| formula | space group | system | functional | remark | result | experimental value |
|---|---|---|---|---|---|---|
| BaNbF6 | Fm-3m | - | rSCAN | doubtful: the average over energy may be far from the value at the Fermi level itself, and can even change the other way | density of states within about 0.2 eV of the Fermi level 1.846 states/eV per atom | - |
| ZnPt4Hf2Mg | R-3m, No. 166 | +2.4% uniaxial strain along [0001], other dimensions held | rev-vdW-DF2 | - | density of states within about 0.2 eV of the Fermi level 0.509 states/eV per atom | - |
| B-ditantalum pentoxide | - | -1.5% uniaxial strain along [100] | AK13 | - | calculated band gap 3.85 eV | unstrained Ta2O5 (phase not stated): band gap = 4.0 eV |
| C13H9BrN2O2Te | P21/c, No. 14 | - | DFT (LDA) | doubtful | hole mass (harmonic mean over directions) 5.894 m_e | - |
| GaInCd2Ag2 | Pm, No. 6 | - | hybrid DFT (HSE06) | doubtful: it relaxed to a cell whose proportions differ from the given one's by over 8% | density of states within about 0.2 eV of the Fermi level 0.286 states/eV per atom | - |
| Pt3Ni | P4/mmm | - | RPA@PBEsol | doubtful: it includes the strain energy of another functional's geometry | formation energy -0.07 eV per atom | - |
| BaMg2Ag3 | P4/mmm | - | DFT-PBEsol | without LO-TO splitting | highest zone-center phonon 225 cm⁻¹ | - |
| Pt3Fe | I4/mmm, No. 139 | - | r2SCAN+SOC | - | magnetic moment 1.03 μB per atom | Pt3Fe (disordered, Fm-3m): saturation moment per atom = 1 μB (disordered by plastic deformation, 24.9 at.% Fe) |
| CrHfF6 | I4/mmm | at 9 GPa | DFT-PBEsol | - | largest spin moment on one atom 3.654 μB | - |
| Al4BN4As | R3m, No. 160 | at 1 GPa | DFT (LDA) | - | calculated band gap 0.00 eV | - |
| Zn3Pt2Ce | P6/mmm, No. 191 | - | DFT-PBEsol | doubtful | density of states within about 0.2 eV of the Fermi level 1.409 states/eV per atom | - |
| Sn3Se4Te2 | P3m1, No. 156 | - | DFT (LDA) | doubtful: it includes the strain energy of another functional's geometry | formation energy -0.08 eV per atom | - |
| Fe7Al | Fm-3m | - | DFT-PBEsol | - | density of states within about 0.2 eV of the Fermi level 1.357 states/eV per atom; spin polarisation near the Fermi level 6.32 %; largest spin moment on one atom 2.131 μB | - |
| MgGeN2 | R-3m | - | DFT-PBEsol | - | formation energy -0.48 eV per atom | - |
| Fe9Al2Ga | C2/c | - | hybrid DFT (HSE06) | - | calculated band gap 0.00 eV | - |
| Pt3Se2 | R32, No. 155 | - | SevenNet-l3i5 (machine-learned potential) | - | elastic constant C11 127.8 GPa; elastic constant C12 91.86 GPa; elastic constant C13 52.55 GPa; elastic constant C33 122.2 GPa; elastic constant C44 -13.46 GPa | - |